First-principles data

formula, symmetry, theory, magnetization M [μB per atom]
ZnRhF6, P-3, r2SCAN, 0.12
Co3Pt2PdNi2, Pmmm, r2SCAN, 1.10
RbNaLiNiO2, I-4m2, r2SCAN, 0.17
Fe3Zn, Fm-3m, PBEsol, 1.69